Computed values

Fe₁₇Sm₂B₃ in R3̄m, rhombohedral by GGA-PBE => ΔH_f -0.06 eV/atom
Au₃Co₃Fe₂ in Pmmm, orthorhombic by GGA-PBEsol (remark: doubtful: it includes the strain energy of another functional's geometry) => ΔH_f 0.18 eV/atom
TiBiO₃ in R3m, rhombohedral by MACE-MPA-0 (machine-learned potential) => ΔH_f -2.17 eV/atom
MnVP in P4/nmm, tetragonal by PET-OMat-S (machine-learned potential) => ΔH_f -0.71 eV/atom
ZrMoS₄ in Cmmm, orthorhombic by GGA-PBEsol => ΔH_f -0.92 eV/atom
Cr2S3 in R-3 by LDA => ΔH_f -0.90 eV/atom; vs experimental value: Cr2S3 (phase not stated): formation enthalpy = -110 kcal/mol (298 K)
SbInSe₂Te in R3m, rhombohedral by PBE+D3(BJ) => ΔH_f -0.29 eV/atom
VBa₂O₃F in P4/nmm, tetragonal by PBE+U => ΔH_f -3.13 eV/atom
InCuAu2Sn2 in Immm by r²SCAN (remark: doubtful: it relaxed to a cell whose proportions differ from the given one's by over 8%) => ΔH_f -0.02 eV/atom
PbCu₂PAs in P4mm, tetragonal by LDA (remark: doubtful: it includes the strain energy of another functional's geometry) => ΔH_f 0.14 eV/atom
Mn₃GeO₅ in P4̄2₁m, tetragonal by PBE+U => ΔH_f -2.05 eV/atom
SnNi₂Co₂Ge in P3m1, trigonal by GGA-PBEsol => ΔH_f -0.13 eV/atom
HfN in P6₃/mmc, hexagonal by GGA-PBE => ΔH_f -1.80 eV/atom; vs experimental value: HfN (B1, Fm-3m): formation enthalpy = -88.2 kcal/mol, or -1.91 eV/atom (298 K)
L12 Ag₃Mg by PBE+SOC (remark: doubtful: it includes the strain energy of another functional's geometry) => ΔH_f -0.17 eV/atom
V₂W₂S₅Se₃ in P3m1, trigonal by PBE+D3(BJ) => ΔH_f -0.85 eV/atom
Mo₃Ta in Cmmm, orthorhombic by LAK => ΔH_f -0.07 eV/atom